cubic MgTiIrGa (space group F$\bar{4}$3m), niobium at the titanium position, 1 out of 16
functional: SevenNet-l3i5 (machine-learned potential)
substitution energy E$_{sub}$: 0.5 eV

tetragonal Ta$_2$W$_3$TiC$_6$ (space group P4mm), tin at the tantalum position (site 2 of 2), 1 out of 8
functional: PET-MAD-S 1.6 (machine-learned potential)
substitution energy E$_{sub}$: 5.3 eV